Calculated properties

compound; symmetry; system; functional; remark; work function [eV]
Au₂BiPd₂; -; film with its surfaces parallel to the (100) planes, slab thickness of about 14 Å, indexed in the ordered cell, Au atoms nearest the surface replaced with Ag; WC; -; 4.38
Al₂AuSc₃; -; film with its surfaces parallel to the (110) planes, ≈10-Å-thick layer; HSE06; doubtful: this k-mesh is coarse for a metal; 3.70
Zr6RuIn; R-3; (10-10) surface, 11.7 Å film; GAM; -; 3.46
BaCuSe₂; -; film with its surfaces parallel to the (001) planes, slab thickness of about 9 Å, indexed in the ordered cell, Se atoms nearest the surface replaced with Te; HSE06; -; 5.73
CoNiCu2; R3m; (11-20) surface, 6.2 Å film; HSE06; -; 4.21
GeMgTa; -; film with its surfaces parallel to the (001) planes, film thickness ~14 Å, plane indexed on the ordered lattice; HSE06; -; 4.10
MgZnBi; -; Pb substituting for Bi in a sheet, 1 in 8; PBEsol+SOC; doubtful; 3.96
HgIn₄Te₃(110) surface; P2/c; d_slab = 11.1 Å; r2SCAN+D3(BJ)-ATM; -; 4.50
IrPdTe₃(010) surface; Cmc2₁; d_slab = 10.4 Å; HSE06; -; 5.02
PtSi₂Ti₂(100) surface; P4/mbm; d_slab = 12.4 Å; r²SCAN; -; 3.93
Ti5In2Bi; I4/mmm; (100) surface, 6.3 Å film; vdW-DF3-opt2; -; 4.26
Ca₂CuLa(110) surface; P4mm; d_slab = 5.1 Å; HISS+SOC; -; 2.78